Formula	System	Functional	Remark	Result
amorphous In-Ga oxide (In:Ga = 1:5)	Ga atom (bonded to 4 O; 2.72 Å from the defect) at interstitial H (charge -1; as H on metal; nearest metals Ga at 1.5 Å, Ga at 2.7 Å, Ga at 2.8 Å, Ga at 2.9 Å and Ga at 3.1 Å)	LAK on r2SCAN geometries	such values missed their lab check; a learned potential made the glass; usually not the lowest form at this charge; the sign means little, as η is near 1	C_Q(⁷¹Ga) -17.1 MHz
amorphous ternary oxide containing gallium and zinc in a mole ratio of 5 to 1	Ga atom (bonded to 4 O at 1.79 to 1.95 Å), pristine structure from quench run 3	LAK on r2SCAN geometries	such values missed their lab check; a learned potential made the glass	C_Q(⁷¹Ga) 23.3 MHz
amorphous In-Ga oxide (In:Ga = 2:1)	Ga atom (bonded to 4 O at 1.82 to 1.89 Å), defect-free, quenched sample 7	r2SCAN with semicore states	such values missed their lab check; a learned potential made the glass	C_Q(⁷¹Ga) 15.5 MHz
amorphous In-Ga-Zn oxide (In:Ga:Zn = 1:4:1)	Ga atom (bonded to 4 O; 3.69 Å from the defect) at interstitial H (charge -1; as a hydroxyl; nearest metals Ga at 2.3 Å, Zn at 2.6 Å, Ga at 2.6 Å, In at 2.8 Å and Zn at 2.9 Å)	HSE06 on r2SCAN geometries	such values missed their lab check; a learned potential made the glass; metals trap two of the electrons, and in HSE06 such forms are almost never as stable as charge +1; includes a lasting rearrangement of the glass	C_Q(⁷¹Ga) 17.0 MHz
amorphous ternary oxide containing indium and gallium in a mole ratio of 1 to 2	Ga atom (bonded to 4 O; 3.76 Å from the defect) at interstitial H (charge +1; as a hydroxyl; nearest metals Ga at 2.4 Å, In at 2.8 Å, Ga at 2.8 Å, In at 3.0 Å and Ga at 3.1 Å)	LAK on r2SCAN geometries	such values missed their lab check; a learned potential made the glass	C_Q(⁷¹Ga) 13.1 MHz
a-In–Ga–Zn–O with cation ratio In:Ga:Zn = 2:3:1	Ga atom (with a share of the trapped electrons; neighbours O at 1.84, 1.92 and 1.93 Å; nearest metal In at 2.75 Å; 1.98 Å from the defect) at an O vacancy (charge 0; the missing O was bonded to 1 In, 1 Ga and 1 Zn; nearest metals In at 1.8 Å, Ga at 2.0 Å, Zn at 2.2 Å, In at 3.3 Å and In at 3.5 Å)	r2SCAN	such values missed their lab check; a learned potential made the glass; includes a lasting rearrangement of the glass; the sign means little, as η is near 1	C_Q(⁷¹Ga) -14.8 MHz; ηQ 0.98
amorphous In-Ga-Zn oxide (In:Ga:Zn = 1:3:6)	Ga atom (bonded to 4 O; 3.36 Å from the defect) at an O vacancy holding two H (charge +2; as one H on metal and a hydroxyl; the missing O was bonded to 2 Ga and 1 Zn; nearest metals Ga at 1.8 Å, Ga at 1.9 Å, Zn at 2.6 Å, Zn at 3.2 Å and Ga at 3.4 Å)	r2SCAN	such values missed their lab check; a learned potential made the glass	C_Q(⁷¹Ga) 10.9 MHz; ηQ 0.22
amorphous ternary oxide containing gallium and zinc in a mole ratio of 2 to 1	Ga atom (bonded to 4 O; 3.27 Å from the defect) at an O vacancy (charge +2; the missing O was bonded to 3 Ga; nearest metals Ga at 2.5 Å, Ga at 3.3 Å, Zn at 3.3 Å, Zn at 3.4 Å and Ga at 3.5 Å)	r2SCAN	such values missed their lab check; a learned potential made the glass; includes a lasting rearrangement of the glass	C_Q(⁷¹Ga) -19.8 MHz; ηQ 0.88
amorphous Ga-Zn oxide (Ga:Zn = 1:1)	Ga atom (bonded to 4 O; 3.66 Å from the defect) at interstitial H (charge -1; as a hydroxyl; nearest metals Zn at 2.2 Å, Ga at 2.5 Å, Zn at 2.5 Å, Zn at 2.7 Å and Ga at 3.0 Å)	LAK on r2SCAN geometries	such values missed their lab check; a learned potential made the glass; metals trap two of the electrons	C_Q(⁷¹Ga) 17.1 MHz
amorphous In-Ga-Zn oxide (In:Ga:Zn = 3:1:1)	Ga atom (bonded to 4 O at 1.82 to 1.86 Å), defect-free, quenched sample 8	r2SCAN with semicore states	such values missed their lab check; a learned potential made the glass	C_Q(⁷¹Ga) 16.5 MHz
a-In–Ga–Zn–O with cation ratio In:Ga:Zn = 3:2:1	Ga atom (neighbours O at 1.87, 1.89, 1.95 and 2.20 Å; H at 1.62 Å; nearest metal Zn at 3.03 Å; 1.62 Å from the defect) at an O vacancy holding one H (charge -1; as H on metal; the missing O was bonded to 1 In, 1 Ga and 2 Zn; nearest metals Ga at 1.8 Å, Zn at 1.8 Å, In at 2.4 Å, Zn at 2.4 Å and Ga at 2.6 Å)	HSE06 on r2SCAN geometries	such values missed their lab check; a learned potential made the glass; it may ionize in a larger cell; metals trap two of the electrons, and in HSE06 such forms are almost never as stable as charge +1	C_Q(⁷¹Ga) 10.6 MHz; ηQ 0.65
amorphous ternary oxide containing indium and gallium in a mole ratio of 1 to 1	Ga atom (bonded to 5 O at 1.85 to 2.09 Å), pristine structure from quench run 6	LAK on r2SCAN geometries	such values missed their lab check; a learned potential made the glass	C_Q(⁷¹Ga) -16.8 MHz
a-In–Ga–Zn–O with cation ratio In:Ga:Zn = 1:1:4	Ga atom (with a share of the trapped electrons; neighbours O at 1.93, 2.01, 2.01 and 2.08 Å; nearest metal Ga at 2.65 Å; 1.6 Å from the defect) at an O vacancy (charge 0; the missing O was bonded to 2 Ga and 2 Zn; nearest metals Ga at 1.5 Å, Ga at 1.6 Å, Zn at 2.5 Å, Zn at 2.8 Å and Zn at 3.3 Å)	LAK on r2SCAN geometries	such values missed their lab check; a learned potential made the glass; includes a lasting rearrangement of the glass; the sign means little, as η is near 1	C_Q(⁷¹Ga) -8.5 MHz; ηQ 0.81
amorphous-phase Ga2O3	Ga atom (with a share of the trapped electrons; neighbours O at 1.85, 1.89 and 1.97 Å; nearest metal Ga at 2.44 Å; 5.19 Å from the defect) at interstitial H (charge -1; as a hydroxyl; nearest metals Ga at 2.4 Å, Ga at 2.5 Å, Ga at 2.6 Å, Ga at 2.6 Å and Ga at 2.9 Å)	r2SCAN	such values missed their lab check; a learned potential made the glass; metals trap two of the electrons; includes a lasting rearrangement of the glass	C_Q(⁷¹Ga) 27.2 MHz; ηQ 0.83
a-In–Ga–Zn–O with cation ratio In:Ga:Zn = 1:2:1	Ga atom (bonded to 4 O; 3.61 Å from the defect) at interstitial H (charge +1; as a hydroxyl; nearest metals Ga at 2.4 Å, Ga at 2.5 Å, Zn at 2.9 Å, In at 3.1 Å and Ga at 3.2 Å)	LAK on r2SCAN geometries	such values missed their lab check; a learned potential made the glass	C_Q(⁷¹Ga) -7.2 MHz
a-In–Ga–Zn–O with cation ratio In:Ga:Zn = 4:1:1	Ga atom (bonded to 4 O; 2.56 Å from the defect) at an O vacancy (charge 0; the missing O was bonded to 2 In and 1 Ga; nearest metals In at 1.3 Å, In at 1.9 Å, Ga at 2.6 Å, Zn at 3.1 Å and In at 3.9 Å)	HSE06 on r2SCAN geometries	such values missed their lab check; a learned potential made the glass	C_Q(⁷¹Ga) 29.2 MHz
amorphous ternary oxide containing gallium and zinc in a mole ratio of 1 to 2	Ga atom (bonded to 4 O; 3.89 Å from the defect) at an O vacancy (charge 0; the missing O was bonded to 4 Zn; nearest metals Zn at 1.7 Å, Zn at 1.8 Å, Zn at 2.0 Å, Zn at 3.1 Å and Zn at 3.3 Å)	HSE06 on r2SCAN geometries	such values missed their lab check; a learned potential made the glass	C_Q(⁷¹Ga) 20.6 MHz